Simulation summary

AgLu2AsSe2 (I-4m2) | MS0 | average electron effective mass: 0.91 m₀
KLiMgS2 (I-4m2) | DFT-r2SCAN | volume per atom: 22.1 Å3/atom
Sr4GeTeI2 (P2/m), +3% uniaxial strain along [100], other dimensions held | DFT-r2SCAN | calculated min. direct gap: 0.438 eV
ordered BeS0.5Se0.5 (#122), at 15 GPa | DFT (LDA) | volume per atom: 13.2 Å3/atom